Calculated properties

compound & symmetry & system & method & result \\
\hline
VTe2 & - & sheet & DFT (PBEsol) & lowest optical phonon at the zone centre (negative if imaginary) 88.65 cm⁻¹ \\
ZrS2 & #164 & same cell size and shape as TiS2 & vdW-DF-cx & lowest optical phonon at the zone centre (negative if imaginary) 169.5 cm⁻¹ \\
A15 Ti3Au & - & -0.8% (001) biaxial strain & PET-MAD-S 1.6 (machine-learned potential) & lowest optical phonon at the zone centre (negative if imaginary) 98.79 cm⁻¹ \\
HfSnO4 & #65 & at a pressure of 5 GPa & DFT (PBEsol) & lowest optical phonon at the zone centre (negative if imaginary) 97.92 cm⁻¹; mean electronic relative permittivity 4.471 \\
InGaN2 & P3m1 & - & PBE+D3(BJ) & lowest optical phonon at the zone centre (negative if imaginary) 132.1 cm⁻¹ \\
TiO2 & #225 & same cell size and shape as HfO2 & DFT (PBEsol) & lowest optical phonon at the zone centre (negative if imaginary) -239.4 cm⁻¹ \\
SrTi2SnO6 & #225 & - & MACE-MPA-0 (machine-learned potential) & lowest optical phonon at the zone centre (negative if imaginary) -166.2 cm⁻¹ \\
NaHgP & P63mc & - & DFT (PBEsol) & lowest optical phonon at the zone centre (negative if imaginary) 15.94 cm⁻¹ \\
ordered Sn0.25Ge0.375Si0.375 & #156 & - & PET-OMAD-S (machine-learned potential) & lowest optical phonon at the zone centre (negative if imaginary) 28.91 cm⁻¹ \\
zinc-blende GeC & F-43m & +3.6% uniaxial strain along [111] & PET-OMAD-S (machine-learned potential) & lowest optical phonon at the zone centre (negative if imaginary) 609.3 cm⁻¹ \\
Ti4AlN3 & #194 & +2% (0001) biaxial strain & DFT (PBEsol) & lowest optical phonon at the zone centre (negative if imaginary) 68.08 cm⁻¹ \\
hexagonal diamond Si & #194 & -0.75% (0001) biaxial strain & DFT (PBEsol) & lowest optical phonon at the zone centre (negative if imaginary) 93.76 cm⁻¹ \\
Rb2ZrWCl6 & P-3m1 & - & DFT (PBEsol) & lowest optical phonon at the zone centre (negative if imaginary) -116.1 cm⁻¹ \\
Sr2CaGa3Sn3H3 & #146 & same cell size and shape as Sr2CaGa3Ge3H3 & r2SCAN meta-GGA & lowest optical phonon at the zone centre (negative if imaginary) 78.02 cm⁻¹ \\
BaSrZrPbO6 & F-43m & - & MACE-MPA-0 (machine-learned potential) & lowest optical phonon at the zone centre (negative if imaginary) -160.7 cm⁻¹ \\
LiZnPS4 & #82 & at a pressure of 1 GPa & r2SCAN meta-GGA & lowest optical phonon at the zone centre (negative if imaginary) 87.65 cm⁻¹; mean electronic relative permittivity 4.613; long-wavelength refractive index (mean over directions) 2.148; birefringence (extraordinary less ordinary index) 0.011 \\